crystal; symmetry; system; functional; result; experiment
Co4GeSi; Pna21; -; DFT (PBEsol); "maximum local magnetic moment 0.67 μB; magnetization 0.36 T; Fermi-level spin polarization magnitude 20 %; energy of the lowest non-ferromagnetic order relative to the ferromagnetic state 7 meV per magnetic atom"; -
LaZnO2; P-1; -; r2SCAN meta-GGA; V/N 15.1 Å^3/atom; -
IrP₂O₅; #12; -; r²SCAN+rVV10; magnetic moment per atom 0.00 μ_B/atom; -
Fe₄VSe₅; #14; -; r²SCAN+rVV10; computed energy band gap 0.00 eV; -
ScNi₄Si₂(221) slab; #136; spin polarization neglected; r2SCAN meta-GGA; surface energy σ 2.01 J/m2; -
CdO; Fm-3m; -; HSE06 hybrid DFT; computed energy band gap 0.90 eV; optical gap 2.1 eV (mostly optical gaps, may exceed electronic gap)
Bi8IrO15; Cm; -; r2SCAN meta-GGA; "ρ 9.22 g/cm^3; cohesive energy 4.00 eV/atom; density of states at the Fermi energy 0.136 per eV per atom"; -
LiScGaZr₂N₅; #156; -; r2SCAN meta-GGA; V/N 11.8 Å^3/atom; -